Task: estimate the r²SCAN+U+rVV10 result for CsTl2CrCl6 in P21/c.
Answer: Cr 3d-band center vs. VBM (occupied states) -2.46 eV, electron occupation of the 3p subshell per chlorine atom 5.5 and Cl 3p-band center vs. VBM (occupied states) -2.17 eV

Q: What does r²SCAN+U+rVV10 give for trigonal TlNiAsBr6 in P312, no. 149?
A: The As 4s-band center vs. VBM (occupied states) is -9.63 eV, the electron occupation of the 4p subshell per arsenic atom is 2.4, the electron occupation of the 4p subshell per bromine atom is 5.3 and the Br 4p-band center vs. VBM (occupied states) is -2.15 eV.

Task: estimate the r²SCAN+U+rVV10 result for monoclinic MnSn5Cl12 in C2/m, no. 12.
Answer: Cl 3p-band center vs. VBM (occupied states) -2.68 eV

Q: What does r²SCAN+rVV10 give for orthorhombic CsZnUTe3 in Cmcm, no. 63?
A: The U 5f-band center vs. VBM (occupied states) is -0.32 eV, the electron occupation of the 5s subshell per tellurium atom is 1.7, the Te 5s-band center vs. VBM (occupied states) is -11.72 eV, the electron occupation of the 5p subshell per tellurium atom is 4.7 and the Te 5p-band center vs. VBM (occupied states) is -3.07 eV.

Q: What does r²SCAN give for Li6AsS5I in Cc?
A: The I 5p-band center vs. VBM (occupied states) is -1.14 eV.

Task: estimate the r²SCAN+U+rVV10 result for tetragonal Tl4MnCl6 in P4/mnc, no. 128.
Answer: Cl 3p-band center vs. VBM (occupied states) -2.10 eV

Q: What does r²SCAN+rVV10 give for orthorhombic CsYHgSe3 in Cmcm, no. 63?
A: The Se 4p-band center vs. VBM (occupied states) is -1.77 eV.

Task: estimate the r²SCAN+rVV10 result for monoclinic Tl3RuCl7 in Cm, no. 8.
Answer: Cl 3p-band center vs. VBM (occupied states) -2.78 eV

Q: What does r²SCAN give for monoclinic LiCuPaS3 in P21/m, no. 11?
A: The S 3p-band center vs. VBM (occupied states) is -4.09 eV.

Q: What does r²SCAN+rVV10 give for monoclinic Ba2LaInSe4 in P2/m, no. 10?
A: The In 5s-band center vs. VBM (occupied states) is -3.17 eV, the electron occupation of the 5p subshell per indium atom is 1.1, the electron occupation of the 4p subshell per selenium atom is 5.0 and the Se 4p-band center vs. VBM (occupied states) is -2.81 eV.

Q: What does r²SCAN+rVV10 give for monoclinic RbAgYBr5 in C2/c, no. 15?
A: The Br 4p-band center vs. VBM (occupied states) is -1.97 eV.

Task: estimate the r²SCAN result for monoclinic GdCuS2 in P21/c, no. 14.
Answer: S 3p-band center vs. VBM (occupied states) -3.33 eV

Q: What does r²SCAN+rVV10 give for orthorhombic Na3Ba2YbBiSb2 in Amm2, no. 38?
A: The Sb 5p-band center vs. VBM (occupied states) is -2.16 eV.

Q: What does r²SCAN+rVV10 give for orthorhombic BaSnS3 in Cmcm, no. 63?
A: The S 3p-band center vs. VBM (occupied states) is -2.04 eV.

Task: estimate the r²SCAN+rVV10 result for monoclinic KNaNpSe3 in P21/m, no. 11.
Answer: Se 4p-band center vs. VBM (occupied states) -1.60 eV

Task: estimate the r²SCAN result for monoclinic Cu2ZrSeS2 in C2/m, no. 12.
Answer: S 3p-band center vs. VBM (occupied states) -3.59 eV

Task: estimate the r²SCAN+rVV10 result for trigonal Rb2SnAs2S6 in P-3, no. 147.
Answer: As 4s-band center vs. VBM (occupied states) -10.38 eV, electron occupation of the 4p subshell per arsenic atom 2.8, electron occupation of the 3p subshell per sulfur atom 4.6 and S 3p-band center vs. VBM (occupied states) -2.11 eV

Q: What does r²SCAN+U+rVV10 give for trigonal TlCuMn2Cl8 in P-3, no. 147?
A: The Mn 3d-band center vs. VBM (occupied states) is -2.87 eV, the electron occupation of the 3p subshell per chlorine atom is 5.5 and the Cl 3p-band center vs. VBM (occupied states) is -2.26 eV.

Q: What does r²SCAN+U+rVV10 give for monoclinic Ge2VI6 in C2/m, no. 12?
A: The I 5p-band center vs. VBM (occupied states) is -2.71 eV.

Q: What does r²SCAN+rVV10 give for orthorhombic Ba2HgThS5 in Cmc21, no. 36?
A: The Th 5f-band center vs. VBM (occupied states) is -1.39 eV, the electron occupation of the 3p subshell per sulfur atom is 5.0 and the S 3p-band center vs. VBM (occupied states) is -1.74 eV.

Task: estimate the r²SCAN result for rhombohedral InV9S12 in R-3, no. 148.
Answer: S 3p-band center vs. VBM (occupied states) -4.08 eV

Q: What does r²SCAN+rVV10 give for triclinic C10H14Br2Ru in P-1, no. 2?
A: The Br 4p-band center vs. VBM (occupied states) is -2.04 eV.

Q: What does r²SCAN+U+rVV10 give for monoclinic Tl2VBr4Cl2 in C2/m, no. 12?
A: The Br 4p-band center vs. VBM (occupied states) is -1.67 eV, the electron occupation of the 3p subshell per chlorine atom is 5.3 and the Cl 3p-band center vs. VBM (occupied states) is -2.63 eV.

Q: What does r²SCAN+rVV10 give for rhombohedral Sb2TeS2 in R-3m, no. 166?
A: The Te 5p-band center vs. VBM (occupied states) is -2.37 eV, the electron occupation of the 3p subshell per sulfur atom is 4.5 and the S 3p-band center vs. VBM (occupied states) is -2.92 eV.